Calculated properties

Ru5ZnSi4 (P4/mmm)
functional: DFT-r2SCAN
shear modulus of elasticity: 94 GPa
Young's modulus: 250 GPa

Ge$_2$Te$_3$ (P-31m, No. 162)
functional: DFT-r2SCAN
shear modulus of elasticity: 10 GPa
Young's modulus: 26 GPa

V5Cr4Ru (P4/mmm)
functional: DFT-r2SCAN
shear modulus of elasticity: 77 GPa
Young's modulus: 198 GPa

Mn$_5$Co$_6$Ga (Cmmm, No. 65)
functional: DFT-r2SCAN
shear modulus of elasticity: 121 GPa
Young's modulus: 303 GPa

Na$_2$InCl$_5$ (Cmcm, No. 63)
functional: r²SCAN+rVV10
shear modulus of elasticity: 6 GPa
Young's modulus: 15 GPa

Rh7Pt (Fm-3m)
functional: DFT-r2SCAN
shear modulus of elasticity: 153 GPa
Young's modulus: 389 GPa

CaCoNiSi$_2$ (I-4m2, No. 119)
functional: DFT-PBEsol
shear modulus of elasticity: 64 GPa
Young's modulus: 162 GPa

TiPdGe (P-62m, No. 189)
functional: DFT-r2SCAN
shear modulus of elasticity: 66 GPa
Young's modulus: 174 GPa

Ti3PbC (Cmcm)
functional: DFT-r2SCAN
shear modulus of elasticity: 77 GPa
Young's modulus: 192 GPa

monoclinic double perovskite Sr$_2$CaMoO$_6$
functional: DFT-r2SCAN
shear modulus of elasticity: 63 GPa
Young's modulus: 162 GPa

CuP$_4$Se$_4$I (Cmce, No. 64)
functional: r²SCAN+rVV10
shear modulus of elasticity: 12 GPa
Young's modulus: 27 GPa

AgCd2InSe4 (I-42m)
functional: r²SCAN+rVV10
shear modulus of elasticity: 13 GPa
Young's modulus: 37 GPa

filled skutterudite CeRu4P12
functional: DFT-r2SCAN
shear modulus of elasticity: 119 GPa
Young's modulus: 292 GPa

tsumoite (bismuth monotelluride)
functional: r²SCAN+rVV10
shear modulus of elasticity: 19 GPa
Young's modulus: 48 GPa

Mn$_{24}$Al$_5$ (I-43m, No. 217)
functional: DFT-r2SCAN
shear modulus of elasticity: 61 GPa
Young's modulus: 144 GPa

SiP (P63/mmc)
functional: r²SCAN+rVV10
shear modulus of elasticity: 31 GPa
Young's modulus: 75 GPa

TiCoRuGa (F-43m)
functional: DFT-r2SCAN
shear modulus of elasticity: 120 GPa
Young's modulus: 304 GPa

shandite Ni$_3$Sn$_2$S$_2$
functional: DFT-r2SCAN
shear modulus of elasticity: 40 GPa
Young's modulus: 103 GPa

Bi2Sn2S5 (P-3m1)
functional: r²SCAN+rVV10
shear modulus of elasticity: 24 GPa
Young's modulus: 61 GPa

RbLa(SeO3)2 (C2/c)
functional: r²SCAN+rVV10
shear modulus of elasticity: 21 GPa
Young's modulus: 54 GPa

MnPt$_4$Cu$_3$ (I4/mmm, No. 139)
functional: DFT-r2SCAN
shear modulus of elasticity: 74 GPa
Young's modulus: 199 GPa

PtSbS (P2$_1$3, No. 198)
functional: DFT-r2SCAN
shear modulus of elasticity: 39 GPa
Young's modulus: 105 GPa

τ1-Fe$_3$Al$_3$Si$_2$
functional: DFT-r2SCAN
shear modulus of elasticity: 94 GPa
Young's modulus: 233 GPa

LiMnO$_4$·3H$_2$O (P6$_3$mc, No. 186)
functional: r²SCAN+rVV10
shear modulus of elasticity: 17 GPa
Young's modulus: 43 GPa